DFT results

According to r2SCAN+rVV10, Ba6As3O (Cmc21) has a shortest Ba–O bond length of 2.47 angstrom and a shortest Ba–As bond length of 3.25 angstrom.
According to r2SCAN, Ti$_{8}$AlGe$_{2}$ (C2/m, No. 12) has a shortest Ti–Ge bond length of 2.63 angstrom, a closest Ti–Ti contact distance of 2.69 angstrom and a shortest Ti–Al bond length of 2.73 angstrom.
At the r2SCAN level, Eu3NbO7 (P-1) shows a shortest Nb–O bond length of 1.96 angstrom and a shortest Eu–O bond length of 2.19 angstrom.
According to r2SCAN, La2Ge3Si (Fmmm) has a shortest Ge–Si bond length of 2.42 angstrom and a shortest La–Ge bond length of 3.20 angstrom.
According to r2SCAN+rVV10, GeSbP (Pm) has a shortest Ge–P bond length of 2.36 angstrom and a shortest Ge–Sb bond length of 2.68 angstrom.
According to r2SCAN, BaTeO$_{4}$ (I4$_{1}$/a, No. 88) has a shortest Te–O bond length of 1.82 angstrom and a shortest Ba–O bond length of 2.75 angstrom.
At the r2SCAN+U+rVV10 level, K2MnGeBr6 (R-3) shows a shortest Mn–Br bond length of 2.67 angstrom, a shortest Ge–Br bond length of 2.77 angstrom and a shortest K–Br bond length of 3.25 angstrom.
According to r2SCAN+U, Ba$_{3}$CoRu$_{2}$O$_{9}$ (P$\bar{3}$m1, No. 164) has a shortest Ru–O bond length of 1.92 angstrom, a shortest Co–O bond length of 2.10 angstrom and a shortest Ba–O bond length of 2.84 angstrom.
According to r2SCAN, La2Be2SiO7 (P-421m) has a shortest Be–O bond length of 1.57 angstrom, a shortest Si–O bond length of 1.64 angstrom and a shortest La–O bond length of 2.37 angstrom.
According to r2SCAN, CaLaIrGa (Amm2, No. 38) has a shortest Ir–Ga bond length of 2.58 angstrom, a shortest La–Ir bond length of 3.01 angstrom and a shortest Ca–Ga bond length of 3.08 angstrom.
At the r2SCAN level, Ni9GaGe2 (P4/mmm) shows a shortest Ni–Ge bond length of 2.49 angstrom, a closest Ni–Ni contact distance of 2.49 angstrom and a shortest Ni–Ga bond length of 2.50 angstrom.
At the r2SCAN level, Ba2MgF6 (P-3m1) shows a shortest Mg–F bond length of 1.98 angstrom and a shortest Ba–F bond length of 2.76 angstrom.
At the r2SCAN level, Na$_{4}$ScNp$_{3}$S$_{8}$ (R$\bar{3}$m, No. 166) shows a shortest Sc–S bond length of 2.66 angstrom, a shortest Np–S bond length of 2.79 angstrom and a shortest Na–S bond length of 2.90 angstrom.
According to r2SCAN, Pd$_{2}$Pt$_{5}$Bi (Pbam, No. 55) has a shortest Pd–Pt bond length of 2.77 angstrom, a closest Pt–Pt contact distance of 2.79 angstrom and a shortest Pd–Bi bond length of 2.80 angstrom.
According to r2SCAN+rVV10, Sr2I3Br (C2/m) has a shortest Sr–Br bond length of 3.12 angstrom and a shortest Sr–I bond length of 3.28 angstrom.
At the r2SCAN level, Zr$_{5}$Si$_{3}$Sb (P6$_{3}$/mcm, No. 193) shows a shortest Zr–Si bond length of 2.70 angstrom, a shortest Zr–Sb bond length of 2.82 angstrom and a closest Zr–Zr contact distance of 2.89 angstrom.
At the r2SCAN level, Zr2TiZnC (P4/mmm) shows a shortest Ti–C bond length of 2.09 angstrom, a shortest Zr–C bond length of 2.26 angstrom and a shortest Zr–Zn bond length of 3.07 angstrom.
According to r2SCAN+U, NpZrO$_{3}$ (Pmc2$_{1}$, No. 26) has a shortest Zr–O bond length of 2.12 angstrom and a shortest Np–O bond length of 2.26 angstrom.
At the r2SCAN level, Pb2InAlS5 (Cmc21) shows a shortest Al–S bond length of 2.21 angstrom, a shortest In–S bond length of 2.58 angstrom and a shortest Pb–S bond length of 2.79 angstrom.
At the r2SCAN level, W$_{2}$Fe$_{3}$Al$_{2}$ (R3m, No. 160) shows a shortest W–Fe bond length of 2.42 angstrom and a shortest Fe–Al bond length of 2.43 angstrom.
At the r2SCAN+rVV10 level, Cs$_{3}$Ca$_{2}$MgCl$_{9}$ (P$\bar{3}$m1, No. 164) shows a shortest Mg–Cl bond length of 2.50 angstrom, a shortest Ca–Cl bond length of 2.68 angstrom and a shortest Cs–Cl bond length of 3.71 angstrom.
At the r2SCAN level, Pd$_{8}$Pt$_{3}$Au (P$\bar{1}$, No. 2) shows a closest Pt–Pt contact distance of 2.74 angstrom, a closest Pd–Pd contact distance of 2.75 angstrom and a shortest Pd–Au bond length of 2.78 angstrom.
At the r2SCAN level, Li2BaPH (Cmcm) shows a shortest Li–H bond length of 2.04 angstrom, a shortest Li–P bond length of 2.57 angstrom and a shortest Ba–H bond length of 2.90 angstrom.
According to r2SCAN, SrBi$_{2}$F$_{8}$ (C2/m, No. 12) has a shortest Bi–F bond length of 2.32 angstrom and a shortest Sr–F bond length of 2.52 angstrom.